DFT results

Q: What does HSE06 hybrid DFT give for Au on S's site in free-standing monolayer 1T-SnS2 (remark: depends on the cell's size; not checked against measurements)?
A: The formation energy when neutral (from fcc Au and α-S) is 2.41 eV.

Q: What does r2SCAN+rVV10 give for initially bare amorphous InGaZnO4, after replacing 3.4 O per nm² by 2 F each (1.16 nm² cell) (remark: a rebuilt layer, which a real surface needn't reach; one patch of a glass that a learned potential made)?
A: The initial-state mean Bader charge of the surface indium atoms that go on to bond 1 added F is 1.90 e, the mean Bader charge of surface In bonded to 1 added F, after modification is 1.96 e, the mean In–O back-bond length before modification, for back bonds that stay intact, surface In bonded to 1 of the added F is 2.125 angstrom and the mean bond distance from surface In carrying 1 added F to its back-bonded O neighbors, intact bonds, after modification is 2.115 angstrom.

Task: estimate the r2SCAN + spin-orbit coupling + Boltzmann transport with a constant relaxation time result for Hg3La (P63/mmc) (structure optimized with r2SCAN) (remark: the same calculation in r2SCAN missed its lab check on Hall coefficients for a constant mean free path; the mean Hall coefficient's sign depends on the scattering that is assumed).
Answer: normal Hall coefficient at 295 K (low field along a, negative for n-type conduction) -2.61 ×10⁻¹⁰ m³/C, ordinary part of the weak-field Hall coefficient at 295 K for H//c (RH < 0 if electron-like) -3.03 ×10⁻¹⁰ m³/C and ordinary Hall effect (OHE) coefficient averaged over orientations at 295 K (weak field, negative for electrons) -2.75 ×10⁻¹⁰ m³/C

Task: estimate the optB86b-vdW on r2SCAN geometries result for Cu diffusion by exchange with a vacancy in Os (P63/mmc) (occupying the Os lattice site, associated with a missing Os atom) (remark: not checked against measurements).
Answer: migration barrier within the (001) plane 2.75 eV, upper-bound activation energy for migration in three dimensions 2.87 eV, peak energy of the highest impurity–vacancy exchange step, measured from the most strongly bound impurity–vacancy pair 1.23 eV and vacancy–solute binding energy, positive for attraction 0.32 eV